Computed values

According to r2SCAN, In2SnTeO8 [Cmmm] (remark: without LO-TO splitting) has a top optical phonon of 760 cm⁻¹.
At the r2SCAN+D3(BJ) level, Mg3CdS3Se [Cm] shows a hole mass (harmonic mean over directions) of 0.669 m_e.
At the HSE06 level, TaNi5 [P-62m] shows a density of states within about 0.2 eV of the Fermi level of 0.524 states/eV per atom.
According to r2SCAN-L, PdCu4Sn [F-43m] has a density of states within about 0.2 eV of the Fermi level of 0.482 states/eV per atom.